At the r²SCAN level, vacancy-mediated migration of silicon in cubic Au (space group Fm-3m) (substitutional on the Au site, paired with V_Au) (remark: not checked against measurements; the host rearranges differently round the pair and the lone vacancy) shows a vacancy–solute binding energy, positive for attraction of 0.24 eV. According to RPBE//rev-vdW-DF2, decomposition of SiCl3OC(CH3)(CHC(CH3)(O))* into SiCl2OC(CH3)(CHC(CH3)(O))* and Cl* on the Sc/Si termination of ScSi(010) (c < a < b axis convention) (remark: a lower, chelated state may have been missed; it probably has a faster way to split) has a forward barrier Ea,fwd, referenced to the adsorbed reactant of 0.12 eV. At the RPBE level, N diffusion within the Σ5 symmetric tilt grain boundary with (210) boundary plane and [001] tilt axis in fcc Ag (remark: the same calculation in r2SCAN missed its lab check) shows a N interstitial migration barrier along [001] of 0.23 eV and a N interstitial migration barrier along [1-20] of 0.25 eV. At the GGA-PBEsol level, a 3-atom Nb cluster on Ru(0001), with a quarter layer of O in hcp hollows (2×2) (lowest form found, including any reaction with the surface) (remark: the same calculation in r2SCAN+rVV10 missed its lab check; it reacts with the surface, and a lower structure may well be missing; a larger cell may hold a lower, longer shape) shows a per-atom dissociation energy of the supported cluster into isolated adatoms of 1.16 eV and a ΔE per atom relative to bulk metal of -1.33 eV. At the transition-state theory on RPBE with r2SCAN+rVV10's prefactor level, one W adatom on the Cu(100) surface biaxially compressed by 3% (remark: not checked against measurements; the adatom is metastable, as it's lower once it enters or rearranges the surface; functionals disagree on its spin; the prefactor is assumed, and may be tenfold off) shows a per-path rate constant for adatom exchange with a surface atom at 25 °C of 1800 s⁻¹, a per-path rate constant for adatom exchange with a surface atom at 100 °C of 120000 s⁻¹, a per-path rate constant for adatom exchange with a surface atom at 250 °C of 1.5e+07 s⁻¹ and a per-path rate constant for adatom exchange with a surface atom at 400 °C of 2.1e+08 s⁻¹. According to r²SCAN, an O atom (bonded to 4 Zn; 3.69 Å from the defect) at an O vacancy holding two H (charge +2; as one H on metal and a hydroxyl; the missing O was bonded to 1 Ga and 3 Zn; nearest metals Ga at 1.8 Å, Zn at 1.9 Å, Zn at 2.5 Å, Ga at 3.2 Å and Zn at 3.2 Å) in a-GaZnO (Ga:Zn = 1:5) (remark: such values missed their lab check; a learned potential made the glass) has a nuclear quadrupole coupling constant C_Q of ¹⁷O of 2.44 MHz and an EFG asymmetry parameter η of 0.27. According to rev-vdW-DF2, the reaction Rh(hfac)(CO)2* → Rh(CO)2* + hfac* on Rh(211) precovered with 1.1 hfac per nm² (1.78 nm² cell, hfac: hexafluoroacetylacetonate) (remark: this method missed its lab check on clean surfaces' barriers; DFT didn't follow the whole path) has a forward barrier Ea,fwd, referenced to the adsorbed reactant of 1.60 eV and a transition-state energy referenced to the vapour-phase reactant of -1.75 eV. According to r²SCAN, an O vacancy near the Al2O3/4H-SiC(0001) interface (5.4 Å into the amorphous Al2O3 from interface 1, the Si face, (0001), of 4H-SiC against Al2O3, total charge +1, reaction: H in the O vacancy → the vacancy + H on a nearby anion) (remark: one path at one site in one model; the products have a lower arrangement; not checked against measurements) has an activation energy for the reverse reaction, Ea,r of 1.23 eV and a reaction energy (negative = exothermic) of 1.05 eV.